[HSE06] Y3MoO6 (R-3): strongest infrared line in HSE06 = 348 cm⁻¹, strength of the strongest infrared line in HSE06 = 1683 km/mol per formula unit, strength per volume of all the infrared lines in HSE06 = 57.77 km/mol per Å³, share of the strongest infrared line in the strength of all, in HSE06 = 21 %, highest vibration at Γ, without the longitudinal shift, in HSE06 = 641 cm⁻¹